Computed values

polar o-HfO₂ with 3.12% of the cations replaced by Ni and 1.56% of the O sites left vacant as compensation, zero external stress, single Hf₃₁NiO₆₃ SQS cell, concerted ferroelectric switching by O migration across the cation layers via Pbcm by LDA (remark: not checked against measurements) → ferroelectric switching barrier 163.6 meV per formula unit, energy difference between the reversed and initial states at fixed dopant positions -0.1 meV per formula unit, Ps = ΔP/2 along the c axis 67.0 μC/cm2
polar o-Hf₀.₅Zr₀.₅O₂ with 6.25% of the cations replaced by Er and 1.56% of the O sites left vacant as compensation, zero external stress, single Hf₁₅Zr₁₅Er₂O₆₃ SQS cell, concerted ferroelectric switching by O migration across the cation layers via Pbcm by PBEsol (remark: not checked against measurements) → ferroelectric switching barrier 149.5 meV per formula unit, energy difference between the reversed and initial states at fixed dopant positions 3.2 meV per formula unit, Ps = ΔP/2 along the c axis 66.3 μC/cm2
polar o-ZrO₂ with 3.12% of the cations replaced by Mg and 1.56% of the O sites left vacant as compensation, Zr₃₁MgO₆₃ SQS (one configuration), (001) film strained biaxially by -2%, collective polarization reversal with role reversal of polar and spacer layers by r2SCAN+rVV10 (remark: not checked against measurements) → ferroelectric switching barrier 48.3 meV per formula unit, energy difference between the reversed and initial states at fixed dopant positions 25.6 meV per formula unit, Ps = ΔP/2 along the c axis 56.0 μC/cm2
Mg-substituted wurtzite ZnO (33.3% cation-site substitution), biaxially strained (-3%) (0001) film, single Zn₃₂Mg₁₆O₄₈ SQS, coherent polarization reversal through the layered hexagonal phase by r2SCAN (remark: not checked against measurements) → ferroelectric switching barrier 352.0 meV per formula unit, energy difference between the reversed and initial states at fixed dopant positions -0.1 meV per formula unit
In-substituted wurtzite AlN (33.3% cation-site substitution), (0001) film, in-plane biaxial strain -2%, a single quasi-random Al₃₂In₁₆N₄₈ configuration, best (lowest) unconstrained path found for reversing P in 48 f.u. by PBEsol (remark: not checked against measurements) → ferroelectric switching barrier 98.7 meV per formula unit
wurtzite Al0.75Sc0.25N with Hf on 12.5% of the cation sites and compensating vacancies on 4.17% of the cation sites, stress-free, one quasi-random Al28Sc12Hf6N48 cell, lowest unconstrained path found for polarization reversal in 48 formula units by HSE06 on r2SCAN+rVV10 geometries (remark: not checked against measurements) → ferroelectric switching barrier 35.2 meV per formula unit
Ga-substituted wurtzite Al₀.₆₇Sc₀.₃₃N (25% cation-site substitution), cell relaxed to zero stress, single Al₂₀Sc₁₆Ga₁₂N₄₈ SQS, lowest-energy polarization inversion path found with no imposed uniformity, 48 f.u. by r2SCAN (remark: not checked against measurements) → ferroelectric switching barrier 68.0 meV per formula unit
wurtzite-type AlN with lithium substituted on 4.17% and titanium on 8.33% of the cation sites, fully relaxed, one Al₄₂Ti₄Li₂N₄₈ SQS, uniform switching through the layered hexagonal (P6_3/mmc) structure by HSE06 on r2SCAN+rVV10 geometries (remark: not checked against measurements) → ferroelectric switching barrier 149.5 meV per formula unit
polar o-ZrO₂ with 6.25% of the cations replaced by Ge, Zr₃₀Ge₂O₆₄ SQS (one configuration), (001) film strained biaxially by -3%, collective polarization reversal with role reversal of polar and spacer layers by PBEsol (remark: not checked against measurements) → ferroelectric switching barrier 24.2 meV per formula unit, energy difference between the reversed and initial states at fixed dopant positions 0.0 meV per formula unit, Ps = ΔP/2 along the c axis 56.1 μC/cm2
Mo-doped polar orthorhombic (Pca2_1) ZrO₂ with Mo on 6.25% of the cation sites and compensating vacancies on 3.12% of the cation sites, zero external stress, single Zr₂₉Mo₂O₆₄ SQS cell, concerted ferroelectric switching by O migration across the cation layers via Pbcm by HSE06 on r2SCAN+rVV10 geometries (remark: not checked against measurements) → ferroelectric switching barrier 155.2 meV per formula unit
Y-substituted wurtzite Al₀.₇₅Sc₀.₂₅N (8.33% cation-site substitution), (0001) film, in-plane biaxial strain +3%, a single quasi-random Al₃₂Sc₁₂Y₄N₄₈ configuration, best (lowest) unconstrained path found for reversing P in 48 f.u. by r2SCAN+rVV10 (remark: not checked against measurements) → ferroelectric switching barrier 45.4 meV per formula unit
wurtzite AlN with Lu on 16.7% of the cation sites, (0001) film at +3% biaxial strain, one quasi-random Al40Lu8N48 cell, uniform polarization reversal through the layered hexagonal structure by r2SCAN+rVV10 (remark: not checked against measurements) → ferroelectric switching barrier 192.1 meV per formula unit, energy difference between the reversed and initial states at fixed dopant positions 1.3 meV per formula unit, Ps = ΔP/2 along the c axis 105.5 μC/cm2
polar orthorhombic (Pca21) Hf₀.₅Zr₀.₅O₂, ε = +1% (biaxial), (111) film, Hf₁₆Zr₁₆O₆₄ SQS supercell, uniform P reversal along the tetragonal-mediated path by r2SCAN (remark: not checked against measurements) → ferroelectric switching barrier 56.3 meV per formula unit, Ps = ΔP/2 along the c axis 49.3 μC/cm2
polar orthorhombic (Pca21) ZrO2 with Gd on 3.12% of the cation sites, Sc on 3.12% of the cation sites and compensating vacancies on 1.56% of the O sites, stress-free, one quasi-random Zr30GdScO63 cell, uniform polarization reversal with the polar and spacer layers swapping roles by r2SCAN (remark: not checked against measurements) → ferroelectric switching barrier 35.5 meV per formula unit, energy difference between the reversed and initial states at fixed dopant positions 18.5 meV per formula unit, Ps = ΔP/2 along the c axis 46.4 μC/cm2
polar orthorhombic (Pca21) ZrO2 with Lu on 6.25% of the cation sites and Nb on 6.25% of the cation sites, stress-free, one quasi-random Zr28Lu2Nb2O64 cell, uniform polarization reversal with oxygen crossing the cation planes, through Pbcm by r2SCAN+rVV10 (remark: not checked against measurements) → ferroelectric switching barrier 124.7 meV per formula unit, energy difference between the reversed and initial states at fixed dopant positions 0.4 meV per formula unit, Ps = ΔP/2 along the c axis 66.4 μC/cm2
Ga-substituted wurtzite Al₀.₇₅Sc₀.₂₅N (8.33% cation-site substitution), (0001) film, in-plane biaxial strain -3%, a single quasi-random Al₃₂Sc₁₂Ga₄N₄₈ configuration, best (lowest) unconstrained path found for reversing P in 48 f.u. by PBEsol (remark: not checked against measurements) → ferroelectric switching barrier 83.5 meV per formula unit